- α-cristobalite SiO2(101) with 4.9 single silanols per nm², Si atom (in C3H8ClOSi; bonded to O, C and Cl, and to O of the surface) of the adsorbed product of the step O-Si(nPr)Cl2* + H2O → O-Si(nPr)Cl(OH)* + HCl (earlier: Si(nPr)Cl3 binds at O-H and loses Cl as HCl), coverage 0.61 per nm²: HSE06 ΔSCF on r²SCAN+rVV10 geometries (remark: its lab check passed, but had no case like this; the product may have lower forms) core-level Si 2p3/2 binding energy (from the vacuum level of the adsorbate-free surface, calibrated to one measured line) 108.05 eV, core-level Si 2p3/2 binding-energy shift (relative to the substrate's own line) -0.64 eV
- Cl-covered Si(100)-p(2×1) with all dimers doubly occupied (one Cl per dimer Si), surface Si atom (bonded to Cl and 2 Si, and to O of the adsorbate; 1.9 Å below the adsorbate-free surface's top heavy atom; one of 2 alike) beside reacted N2O (split into N2 (with no bond to the surface) and O (on Si)), θ = 0.85 nm⁻²: HSE06 ΔSCF on r²SCAN+rVV10 geometries (remark: other products may be lower) core-level Si 2p3/2 binding energy (from the vacuum level of the adsorbate-free surface, calibrated to one measured line) 106.75 eV, core-level Si 2p3/2 binding-energy shift (relative to the substrate's own line) 1.68 eV
- pristine β-Si3N4(0001), Si atom (bonded to 3 C and N) of intact adsorbed SiMe3(NMe2), θ = 0.67 nm⁻²: HSE06 ΔSCF on r²SCAN+rVV10 geometries (remark: its lab check passed, but had no case like this; the surface is metastable, as it has a lower form; at best metastable, as a reacted form is lower) core-level Si 2p3/2 binding energy (from the vacuum level of the adsorbate-free surface, calibrated to one measured line) 107.05 eV, core-level Si 2p3/2 binding-energy shift (relative to the substrate's own line) 0.23 eV
- pristine (010) facet of Pnma NiSi (smallest lattice constant b), surface Si atom (bonded to 2 Ni and 2 Si, and to O of the adsorbate; 0.4 Å above the adsorbate-free surface's top heavy atom) beside intact adsorbed NO, θ = 0.89 nm⁻²: RPBE ΔSCF on r²SCAN+rVV10 geometries (remark: its lab check passed, but had no case like this; the thin slab distorts; the surface is metastable, as it has a lower form; at best metastable, as a reacted form is lower) core-level Si 2p3/2 binding energy (from the Fermi level, calibrated to one measured line) 99.88 eV, core-level Si 2p3/2 binding-energy shift (relative to the substrate's own line) 0.21 eV
- adsorbate-free (111) surface of CoSi2 with Si/Co/Si as its top three atomic layers, Si atom (in SiH3; bonded to 3 H, and to Co of the surface) of reacted Si2H6 (split into SiH3 (on Co) and SiH3 (on Co and Si)), θ = 0.91 nm⁻²: r²SCAN ΔSCF on r²SCAN+rVV10 geometries (remark: its lab check passed, but had no case like this; other products may be lower) core-level Si 2p3/2 binding energy (from the Fermi level, calibrated to one measured line) 99.24 eV, core-level Si 2p3/2 binding-energy shift (relative to the substrate's own line) -0.15 eV, initial-state part of the Si 2p3/2 shift (relative to the substrate's own line) -0.89 eV, final-state (screening) part of the Si 2p3/2 shift (relative to the substrate's own line) 0.74 eV